hydrogen-terminated germanium (100)-(2×1) with one hydrogen atom at each end of every dimer, band of the Ge-H stretch of GeH bonded to three Ge (one mode per cell) at the reacting site before the step Ge-H* + HfCl4 → Ge-Cl* + HfHCl3, 1.3 nm² cell by DFT-PBEsol => harmonic wavenumber 1997 cm-1
4H-carborundum, Si self-interstitial, 4H polytype, charge 0, Cs symmetry, local vibrational mode: the 3rd highest of 4 found about its light atoms, mostly of atoms other than the defect's Si, in a phonon gap by PBEsol at r2SCAN's lattice (remark: its lab check passed, but had no case like this; further local modes may be missing) => harmonic wavenumber 677 cm-1
clean Si(111)-2×2 with adatoms, band of the scissor of SiH2 bonded to Cl and Si (one mode per cell) at the reacting site after the step SiH2Cl2(g) → SiH2Cl* + Cl* (at an adatom and the nearest rest atom (bare Si and bare Si)), 1.5 nm² cell by r2SCAN+rVV10 (remark: the product may have lower forms) => harmonic wavenumber 921 cm-1, harmonic wavenumber with D in place of H 666 cm-1
α-cristobalite SiO2(101) with 4.9 single silanols per nm², band of the bend of CH bonded to two C and Hf (mixed with the C-C stretch of CH bonded to two C and Hf; the 3rd highest in wavenumber of 5 such; 2 modes per cell) at the reacting site after the step O-H* + Hf(MeCp)2Me(OMe) → O-Hf(MeCp)2(OMe)* + CH4, 1.6 nm² cell by rev-vdW-DF2 (remark: such values missed their lab check in r2SCAN+rVV10; the product may have lower forms) => harmonic wavenumber (intensity-weighted mean) 928 cm-1